DFT results

formula & system & method & remark & oxygen-17 quadrupolar coupling C_Q [MHz] \\
\hline
a-InGaZnO$_4$ model prepared by cooling at 270 K/ps & O atom (bonded to 1 In, 1 Ga and 1 Zn; 1.46 Å from the defect) at interstitial H (charge +1; as a hydroxyl; nearest metals Zn at 2.4 Å, Zn at 2.5 Å, Zn at 2.6 Å, Ga at 2.6 Å and In at 2.6 Å) & LAK on r2SCAN geometries & such values missed their lab check; a learned potential made the glass & 3.60 \\